First-principles data

formula & case & functional & remark & result \\
\hline
gaseous PN & name: phosphorus mononitride & r²SCAN-D4//ωB97X-D3(BJ) & this method's mean absolute error is over its lab check's limit & VIE 11.73 eV \\
gaseous Si2H4 & name: disilene & B2GP-PLYP-D3(BJ)//ωB97X-D3(BJ) & - & VIE 7.93 eV; IE_ad 7.79 eV; EA_adiab 1.15 eV \\